Calculated properties

CsAg2Br3 in Cmcm, Cl substituting for Br (4-fold site), 1 in 12; HSE06@PBE; computed largest spacing between adjacent energy levels near the Fermi level: 3.364 eV; computed HOMO-LUMO energy gap ΔE_HL: 3.364 eV